Computed values

| compound | space group | system | functional | remark | result | experiment |
|---|---|---|---|---|---|---|
| ZnSe | R3m, rhombohedral | +2% biaxial strain in the (0001) plane, other dimensions held | LC-ωPBE | - | computed smallest direct gap 6.940 eV; E_strain 9.544 meV atom⁻¹; avg. in-plane stress (+ = tension) 3.333 GPa | ZnSe (F-43m): band gap 2.7 eV (p-type) |
| CsCoSe₂ | C2/m, monoclinic | - | PET-OMat-S (machine-learned potential) | - | highest Gamma-point phonon wavenumber of the calculated cell 249.1 1/cm | - |
| Ti₃Ir₂NiAl₃ | P6̄2m, hexagonal | +4.5% biaxial strain in the (0001) plane | DFT-r2SCAN | - | ε⊥ (normal to the (0001) plane) -3.457 % | - |
| Ga₆AsP₂Sb₃ | C2/m, monoclinic | - | DFT-PBEsol | - | mean atomic volume 20 Å^3/atom | - |
| Mg₅GaSn | P4/mmm, tetragonal | - | DFT-PBEsol | - | room-temperature resistivity 17 micro-ohm cm | - |
| Ca₅Ga | P4/mmm, tetragonal | - | DFT-PBEsol | without LO-TO splitting | highest-frequency Γ mode without LO–TO splitting 173 1/cm | - |
| Hf₂S | P6₃/mmc, hexagonal | -1.5% biaxial strain in the (0001) plane | DFT-r2SCAN | without LO-TO splitting | highest-frequency Γ mode without LO–TO splitting 320 1/cm | - |
| BeCd2ZnTe4 | R3m | - | r2SCAN+D3(BJ) | - | mean electronic dielectric constant ε∞ 7.468; directionally averaged long-wavelength refractive index 2.733 | - |
| Fr₂RhF₅ | P4/mmm, tetragonal | - | DFT-r2SCAN | - | largest single-site spin moment (m_max) 0.000 μ_B | - |
| BaZn₃Ga | I4mm, tetragonal | - | DFT-PBEsol | - | formation enthalpy -0.3 eV atom⁻¹ | - |
| KLi₂P | R3̄m, rhombohedral | - | DFT-PBEsol | - | me* 0.23 m0 | - |
| TaAs₂ | P1̄, triclinic | - | DFT-HSE06 | - | computed band-gap energy 0.0 eV | - |